Computed values

HSE06 at r²SCAN's lattice gives C on O's site next to Ta on Hf's site in monoclinic HfO2 (P21/c) (charge -1, at a 4-fold site of O, C1 symmetry) a bond length C-Ta (at the defect) of 1.952 Å.